Compound & Space group & Theory & Result \\
\hline
AuCuCa2 & #38 & r2SCAN & average partial charge on calcium by Bader partitioning 1.35 e; average partial charge on copper by Bader partitioning -1.04 e; average partial charge on gold by Bader partitioning -1.67 e \\
IrRuZrY & #216 & r2SCAN & average partial charge on yttrium by Bader partitioning 1.62 e; average partial charge on zirconium by Bader partitioning 1.64 e; average partial charge on ruthenium by Bader partitioning -1.28 e; average partial charge on iridium by Bader partitioning -1.98 e \\
CsBiFeCl6 & C2 & r²SCAN+U+rVV10 & average partial charge on cesium by Bader partitioning 0.90 e; average partial charge on bismuth by Bader partitioning 1.76 e; average partial charge on iron by Bader partitioning 1.38 e; average partial charge on chlorine by Bader partitioning -0.67 e \\
AlCo10B3 & #225 & r2SCAN & average partial charge on cobalt by Bader partitioning -0.05 e; average partial charge on aluminum by Bader partitioning 1.96 e; average partial charge on boron by Bader partitioning -0.50 e \\